Computed values

* Li3AmS3 in R-3, #148: r²SCAN site moments (Am) 5.87 μB, site moments (S) -0.07 μB
* BaCoRuO5 in P-1, #2: r²SCAN+U mean Bader basin volume (Ba) 21.7 Å³, mean Bader basin volume (Co) 9.5 Å³, mean Bader basin volume (Ru) 9.8 Å³, mean Bader basin volume (O) 12.6 Å³
* Co2Ni2Cu in P-3m1: r²SCAN energy of formation 0.0 eV/atom
* AgInGeSe4 in I-4, #82: r²SCAN+rVV10 shifted to the HSE06 gap refractive index at 589 nm (across c) 3.08, refractive index at 589 nm (along c) 2.96
* GaSbTe3 in P21/m: r²SCAN+rVV10 mean electron mass 0.46 m_e
* MoCr2Ga in P42/mmc: r²SCAN permittivity at 633 nm (ε1) 5.3, permittivity at 633 nm (ε2) 20
* HfNbAl in Imma, #74: r²SCAN mean Bader basin volume (Hf) 17.6 Å³, mean Bader basin volume (Nb) 21.4 Å³, mean Bader basin volume (Al) 17.5 Å³
* C10H6CuN6O8 in P-1: r²SCAN+rVV10 shifted to the HSE06 gap refractive index at 589 nm (at 38° from a) 1.59, refractive index at 589 nm (at 56° from a) 1.81, refractive index at 589 nm (at 41° from c) 1.88
* La2Pd4AuSb3 in P-4m2: r²SCAN resistivity times mean free path along worst axis 55.4 ×10⁻¹⁶ Ω m²
* Ni3TiSb2(PO4)6 in R3, #146: r²SCAN+U hole mass (in the ab plane) 11 m_e, hole mass (along c) 44 m_e
* YIrGe in P4/nmm, #129: r²SCAN absorption of a small sphere in water (400 to 700 nm) 13 μm²/μm³, absorption of a small sphere in water (700 to 1350 nm) 5.9 μm²/μm³
* In5Sb in Amm2: r²SCAN absorption of a small sphere in water (400 to 700 nm) 6.6 μm²/μm³, absorption of a small sphere in water (700 to 1350 nm) 1.6 μm²/μm³
* TlSn2Cl5 in I4/mcm, #140, 119Sn Mössbauer spectrum: r²SCAN+rVV10 isomer shift against CaSnO3 or SnO2 (Sn) 4.03 mm/s, quadrupole splitting (Sn) -1.22 mm/s, field gradient Vzz (Sn) 13.4 ×10²¹ V/m², field gradient's asymmetry (Sn) 0.79
* gamma-iron(III) oxide-hydroxide in Cmc21, #36: r²SCAN+U+rVV10 net moment 0.0 μB/atom
* BaDyCo4O7 in Cmc21, #36: HSE (remark: 4f moments left out) sizes of the largest moments within atomic spheres (Co) 2.86 μB, sizes of the largest moments within atomic spheres (O) 0.14 μB
* YFe4Ge6 in I-42m, #121: r²SCAN plasma frequency 0.51 eV, rms Fermi velocity 1.39 ×10⁵ m/s, resistivity times mean free path 283 ×10⁻¹⁶ Ω m², lowest plasma frequency 0.43 eV, highest plasma frequency 0.54 eV, resistivity times mean free path along best axis 250 ×10⁻¹⁶ Ω m²
* RbKV2Br8 in R-3, #148: r²SCAN+U+rVV10 electron density of states mass 10 m_e, effective density of conduction states at 300 K 8.1e+20 per cm³, distance to the next conduction band of its spin 0.00 eV, distance to the conduction bottom of the other spin 0.95 eV, hole mass 9.9 m_e, hole density of states mass 9.0 m_e
* Sr3Ca2P3 in P63/mcm: r²SCAN+rVV10 shear modulus 27.3 GPa, Young's modulus 68.3 GPa, Poisson ratio 0.25, density 3.32 g/cm³, hydrostatic bulk modulus 43.8 GPa, universal anisotropy index 0.67
* KHPo in Pm, #6: r²SCAN+rVV10 mean Bader basin volume (K) 23.8 Å³, mean Bader basin volume (H) 8.4 Å³, mean Bader basin volume (Po) 56.5 Å³
* C15H11Cl2NOS in P-1, #2: r²SCAN+rVV10 mean Bader basin volume (C) 9.6 Å³, mean Bader basin volume (H) 6.2 Å³, mean Bader basin volume (O) 17.5 Å³, mean Bader basin volume (N) 10.8 Å³, mean Bader basin volume (S) 25.7 Å³, mean Bader basin volume (Cl) 30.5 Å³
* Ta2S3 in P21/m: r²SCAN bulk modulus 95 GPa
* Sr2Zn4In3Al in P-4m2, #115: r²SCAN mean Bader basin volume (Sr) 20.2 Å³, mean Bader basin volume (Zn) 21.7 Å³, mean Bader basin volume (In) 27.6 Å³, mean Bader basin volume (Al) 20.1 Å³
* Sr3AgSbO6 in R-3c, #167: r²SCAN shifted to the HSE06 gap refractive index at long wavelengths 1.90, electronic permittivity 3.62, refractive index at 589 nm 1.94, birefringence at long wavelengths 0.038, birefringence at 589 nm 0.043, Abbe number 37
* Au2HfAl in P63/mmc, #194: r²SCAN mean interband ε2 from 800 to 2500 nm 20